Simulation summary

[ωB97M-V/SMD//B3LYP-D4] fifth transition state in the aqueous cleavage of the Si-N bond of Si(OSiH3)2(NH2)-NHSiH3 (a cluster model of silicon oxynitride) by water (helped by NH3), 3 further explicit waters, etchant at 1 mol/L, associative path; at this point: Si-N breaks: Si–N(leaving group) Wiberg bond index = 0.25, IAO charge on the central Si atom = 1.82 e, intrinsic atomic orbital (IAO) charge of the departing nitrogen = -0.95 e
[TASK] interstitial carbon near the interfaces of SiO2 with the two polar faces of 4H-SiC (model 3), distance 0.6 Å into a-SiO2 from interface 2 with C-face 4H-SiC (000-1), bonding: 1 C + 1 O (q = +2), 1 C + 1 H + 1 O + 1 Si (q = -2) (remark: one site in one model; a metastable level in HSE06; includes a wider rearrangement of the stack; the defect moves or rebonds away from this site; the same calculation in HSE06 missed its lab check): ε(-1/-2) − E_VBM, 4H-SiC = 2.93 eV
[r2SCAN on r2SCAN+rVV10 geometries] clean monoclinic HfO2(-111) surface, Cl atom (in Cl5W; bonded to W; Cl-W 2.26 Å; one of 2 alike) of reacted WCl6 (split into Cl5W (on Hf and O) and Cl (on Hf)), surface coverage 0.76 nm⁻² (remark: other products may be lower; less sure, as electrons probably drifted into a level that the hole pulls down): q_Bader(Cl) with the core hole (hole charge included) = 0.12 e, screening electrons gained by the adsorbate with the core hole (Bader count, which overstates charge transfer) = 0.24
[harmonic transition-state theory on r2SCAN+rVV10//rev-vdW-DF2] the reaction Pt(CH3)2(CO)2* → Pt(CH3)2(CO)* + CO* on Si-terminated PtSi(011) (axes b < a < c) precovered with 5.7 Cl per nm², 1.58 nm² cell (remark: the same calculation in rev-vdW-DF2 missed its lab check on clean surfaces' barriers; the surface itself rearranges; may be too fast, as any rise to the separated fragments isn't counted): log10 of the rate constant of the forward reaction in s⁻¹ at 200 °C = 0.1, log10 of the rate constant of the forward reaction in s⁻¹ at 300 °C = 2.5, log10 of the rate constant of the forward reaction in s⁻¹ at 400 °C = 4.1
[r2SCAN] amorphous ternary oxide containing indium and zinc in a mole ratio of 5 to 1, O atom (bonded to 3 In and 1 Zn; 3.23 Å from the defect) at interstitial H (charge -1; as a hydroxyl; nearest metals Zn at 2.3 Å, Zn at 2.6 Å, In at 2.7 Å, In at 2.7 Å and In at 3.0 Å) (remark: not checked against measurements; a learned potential made the glass; it may ionize in a larger cell; metals trap two of the electrons, and in HSE06 such forms are almost never as stable as charge +1; includes a lasting rearrangement of the glass; without the cell's charged background, about 0.2 eV higher per unit of positive charge; with the core hole its sign may differ): O 1s binding energy shift without final-state effects, relative to the O average in the defect-free film = -0.13 eV, initial-state chemical shift of the O 1s XPS binding energy from the same atom's defect-free value = 0.07 eV
[transition-state theory on rev-vdW-DF2//r2SCAN+rVV10] clean Ge(001)-2×1, reaction SnH4(g) → SnH3* + H* (dissociative adsorption; SnH3 goes to the Sn atom and H to the Ge atom) at the two atoms of one dimer (bare Ge and bare Sn), 2.56 nm² cell (remark: r2SCAN+rVV10 missed its lab check on barriers; one fragment hasn't reached its own site): lg(r/s⁻¹) per free surface site, gas → TS, 1 Torr, 300 °C = 4.0, lg(r/s⁻¹) per free surface site, gas → TS, 1 Torr, 400 °C = 3.8, lg(r/s⁻¹) per free surface site, gas → TS, 1 Torr, 500 °C = 3.7, log10 of the surface reaction rate constant in s⁻¹, starting from the adsorbed state, at 300 °C = 10.4, log10 of the surface reaction rate constant in s⁻¹, starting from the adsorbed state, at 400 °C = 10.6, log10 of the surface reaction rate constant in s⁻¹, starting from the adsorbed state, at 500 °C = 10.8
[vdW-DF2] Zr[N(CH3)2]4 adsorbed on the clean (100) surface of Cu, undissociated, 0.99 molecules/nm²: minimum Zr-Cu distance between adsorbate Zr and surface Cu = 3.17 angstrom
[HISS] O vacancy occupied by a single H atom in amorphous Al-Sn-Zn-O (Al:Sn:Zn = 1:2:4), site-averaged (remark: a learned potential made the glass; not checked against measurements): H incorporation energy per atom in the vacancy, referenced to H2 gas, charge 0 when empty and +1 when filled, Fermi level at the CBM (negative is favorable) = 0.02 eV, H incorporation energy per atom in the vacancy, referenced to H2 gas, charge +2 when empty and +1 when filled, Fermi level at the CBM (negative is favorable) = -1.01 eV